Simulation summary

scalar-relativistic MP2 gives an isolated pair of neutral Si and Lu atoms (lowest electronic state found, relative to the separate atoms) (remark: not checked against measurements) an interaction potential at an internuclear distance of 0.5 Å of 1420.1 eV, an interaction potential at an internuclear distance of 0.6 Å of 773.1 eV, an interaction potential at an internuclear distance of 0.7 Å of 452.3 eV, an interaction potential at an internuclear distance of 0.8 Å of 282.3 eV, an interaction potential at an internuclear distance of 0.9 Å of 182.0 eV and an interaction potential at an internuclear distance of 1 Å of 117.1 eV.